Computed values

| Formula | Space group | System | Method | Strain energy per atom [meV per atom] | Axial stress under uniaxial loading (tensile positive) [GPa] |
|---|---|---|---|---|---|
| Ga₄Al₂P₅As | Pmm2 | uniaxial [010] strain of -1.5% | PET-OMAD-S (machine-learned potential) | 1.688 | -1.756 |